Calculated properties

We ran r2SCAN on ZrNbNi (space group P2_1/m) and found that its magnitude of e²qQ/h at the Nb site is 58.4 MHz, its maximum niobium nuclear quadrupole resonance (NQR) frequency is 9.61 MHz, its principal EFG component Vzz at the Ni site is 4.71 ×10²¹ V/m², its quadrupole asymmetry parameter for nickel is 0.19, its magnitude of e²qQ/h at the Ni site is 18.5 MHz and its maximum nickel nuclear quadrupole resonance (NQR) frequency is 9.29 MHz.
We ran r2SCAN on KC3O4N5 (space group P21/c) and found that its electron band mass is 7.30 m₀.
We ran r2SCAN+U on La4V5Si4O22 (space group P-1) and found that its electron band mass is 1.80 m₀.
When AgGa(SeO4)2 (space group C2/m) is calculated with HSE06, the computed band-gap energy is 3.2 eV.
When Y2Ag2TeSe3 (space group Cm) is calculated with r2SCAN+rVV10, the volume is 25 A^3/atom.
We ran r2SCAN on Zr4Ni2N (space group Fd-3m) and found that its volume is 16 A^3/atom.
We ran r2SCAN on Sc2Mo4In3C3 (space group C2/c) and found that its volume is 16 A^3/atom.
We ran r2SCAN+rVV10 on BaRhAs (space group P2_13) and found that its principal EFG component Vzz at the As site is 6.36 ×10²¹ V/m², its quadrupole asymmetry parameter for arsenic is 0.00, its magnitude of e²qQ/h at the As site is 47.8 MHz and its maximum arsenic nuclear quadrupole resonance (NQR) frequency is 23.9 MHz.
We ran r2SCAN on Ag5CuSe4 (space group Immm) and found that its mean Bader effective charge QB of Ag is 0.32 e, its mean Bader effective charge QB of Cu is 0.56 e and its mean Bader effective charge QB of Se is -0.54 e.
We ran r2SCAN on Zr2AuZn (space group P4/mmm) and found that its elastic tensor component C11 is 134 GPa, its elastic tensor component C12 is 106 GPa, its elastic tensor component C13 is 116 GPa, its elastic tensor component C33 is 163 GPa, its elastic tensor component C44 is 62.6 GPa and its elastic tensor component C66 is 48.7 GPa.
When Tm2In (space group P6_3/mmc) is calculated with r2SCAN, the total magnetization excluding 4f moments is 0.61 μB per formula unit, the non-4f contribution to the magnetisation is 0.089 T and the spin polarization P at EF (%, excl. 4f moments) is 49.
When Y2RhB10 (space group Pbam) is calculated with r2SCAN, the resistivity × MFP, worst axis is 34.6 ×10⁻¹⁶ Ω m².